Simulation summary

compound & space group & case & theory & remark & result \\
\hline
Nd$_2$MgTiO$_6$ (01-15) surface & R-3 & - & DFT (r2SCAN) & - & surface energy 1.4 J/m^2 \\
Ge co-doped with Ga (10^20 cm⁻³) and Sn (10^20.7 cm⁻³) and grown at 900 °C & - & - & our DFT code (r²SCAN) & an upper limit & log₁₀(compensating charge density/cm⁻³) 12 \\
Ra$_2$Sc$_2$O$_5$ & Pbcm & spin-unpolarized & DFT (r2SCAN) & - & calculated VBM–CBM gap 2.7 eV \\
Ag$_2$Au$_3$S$_5$ & C2/m & neutral silver vacancy defect (Vac$_\text{Ag}$), μ_Ag at the Ag-rich limit & DFT (r2SCAN) & - & formation energy 1.4 eV \\
GaAlS$_3$ & R-3m & - & HSE06+D3 & - & calculated minimum direct band gap 2.94 eV; theoretical density 3.35 g/cc; energy above the lowest-energy combination of other phases 29 meV/atom \\
cubic perovskite CsCaCl$_3$ & Pm-3m & - & DFT (r2SCAN) & - & mean atomic volume 32 Å³ per atom \\
4H-SiC, doped with 10^20.4 cm⁻³ Al, grown at 2200 °C with anion share 1 and 10^−1 bar of hydrogen & - & - & VASP (PBEsol) & hydrogen from H2 or its compound with the anion, whichever gives it the lower chemical potential & log₁₀ of the hole density in cm⁻³ 20.40; acceptor level E$_A$ 0.160 eV; thermodynamic supersaturation -0.298 eV \\
Si(O)–CH$_2$–Si dimer capped with chlorine on the left and bromine on the right at +1% strain & - & - & VASP (PBE, half hole) & - & Si 2p chemical shift for the right-hand atom 0.83 eV \\
LuCuO$_2$ & R-3m & - & DFT (r2SCAN) & - & theoretical density 7.70 g/cc; energy above the lowest-energy combination of other phases 28 meV/atom; energy of cohesion 6.01 eV/atom \\
RhF$_3$ & R-3c & - & PET-OMat, on slabs that it relaxed and DFT didn't & - & ⟨γ⟩_Wulff (MLIP-only slab relaxation) 0.83 J/m^2; A$_{hkl}$/A$_{total}$ of the dominant {hkl} form in the Wulff construction (MLIP-only slab relaxation) 78 %; flatness of the Wulff construction from ML-relaxed slabs without DFT relaxation 1; elongation ratio of the Wulff construction (ML-potential-relaxed slabs, no DFT relaxation) 1.11; Wulff shape sphericity from slabs relaxed only with a machine-learned potential 0.87 \\
NV⁻ center in diamond with 1.1% ¹³C & - & - & our DFT code (PBE, 216 sites) and PyCCE & - & ¹³C Fermi contact term at C1 119 MHz; nuclear-spin memory qubits per defect center 0.386; Ramsey decay time 1.53 µs; Hahn-echo decay time 0.901 ms \\
anti-ThCr2Si2-type La$_2$BiO$_2$ (103) surface & - & - & r²SCAN+rVV10 & - & WF 2.9 eV \\